r2SCAN run on SrAlSnH (11-20) surface [P3m1, No. 156], 6.7 Å film finished: surface formation energy = 0.83 J m-2
PBE run on FeCoNi (010) surface [Imm2, No. 44], 5.3 Å film (remark: doubtful: it includes the strain energy of another functional's geometry) finished: surface formation energy = 2.75 J m-2
SevenNet-0+D3(BJ) (machine-learned potential) run on alumotantite (aluminum tantalate), (010)-oriented surface, 5.6 Å film finished: surface formation energy = 1.09 J m-2
SCAN run on magnesium oxide (MgO) [Fm-3m, No. 225], (001)-oriented surface, 6.4 Å film finished: surface formation energy = 1.12 J m-2; vs experiment: surface energy = 1.2 J/m² ((001) face, extrapolated to 0 K)
PBE run on CoAg (11-20) surface [P-6m2, No. 187], 9.3 Å film (remark: doubtful: it includes the strain energy of another functional's geometry) finished: surface formation energy = 1.11 J m-2
rSCAN run on C49 titanium disilicide (001) surface, 8.9 Å film (remark: doubtful: it includes the strain energy of another functional's geometry) finished: surface formation energy = 1.67 J m-2
PBE run on NaLuO₂ (001) surface [I4₁/amd, No. 141], 7.5 Å film finished: surface formation energy = 0.82 J m-2
PBEsol run on α-molybdenum disilicide (001) surface, 15.7 Å film finished: surface formation energy = 2.63 J m-2
PET-OMat-S (machine-learned potential) run on hcp hafnium (10-10) surface, 13.7 Å film finished: surface formation energy = 1.98 J m-2
MACE-MPA-0 (machine-learned potential) run on PtAu (10-10) surface [R-3m, No. 166], 5.8 Å film finished: surface formation energy = 1.25 J m-2
PET-OMAD-S (machine-learned potential) run on In₂PAs (110) surface [I-42d, No. 122], 8.5 Å film finished: surface formation energy = 0.60 J m-2
PBEsol run on PbHCl (11-20) surface [P6₃/mmc, No. 194], 7.8 Å film finished: surface formation energy = 0.15 J m-2
SevenNet-l3i5 (machine-learned potential) run on VFeCoAl (110) surface [F-43m, No. 216], 5.9 Å film finished: surface formation energy = 2.06 J m-2
PET-OMat-S (machine-learned potential) run on W₃Ge₂Si₄ (100) surface [C2/m, No. 12], 8.0 Å film finished: surface formation energy = 1.84 J m-2
PBE run on α-quartz silica (0001) surface, 9.1 Å film (remark: doubtful: it includes the strain energy of another functional's geometry) finished: surface formation energy = 2.23 J m-2; vs experiment: SiO2 (quartz, P3121): mean surface energy = 0.78 J/m² (powder)
AM05 run on GeSiC₂ (11-20) surface [R3m, No. 160], 6.3 Å film (remark: doubtful: it includes the strain energy of another functional's geometry) finished: surface formation energy = 2.11 J m-2